Simulation summary

| Formula | Space group | Theory | Re(ε) at 633 nm | Imaginary part of the dielectric constant at a wavelength of 633 nm |
|---|---|---|---|---|
| CaYIr4 | F-43m | r²SCAN | -17 | 37 |
| Mo₅W₄ | I4/mmm | r²SCAN | 3.7 | 30 |
| Ga₂AuPtY | P4/nmm | r²SCAN | -9.1 | 12 |
| In₅Zr₂Mg | Pbam | r²SCAN | 7.8 | 24 |
| Al₃ZnCa | I4mm | r²SCAN | 6.9 | 29 |
| PdTaSe₅ | Cmcm | r2SCAN+rVV10 | 2.4 | 12 |
| Ru₂WP | P4/mmm | r²SCAN | 17 | 36 |
| PtHgRb₂Br₆ | Fm3̄m | r2SCAN+rVV10 | -2.0 | 2.0 |
| Pt12ZnSn3 | P4/mmm | r²SCAN | 7.5 | 43 |
| ZnAu₄Cu₄ | I4/mmm | r²SCAN | -12 | 5.6 |
| AuNiFe₂N | P4/mmm | r²SCAN | 4.8 | 20 |
| NiAuIn2 | P-3m1 | r²SCAN | -7.2 | 16 |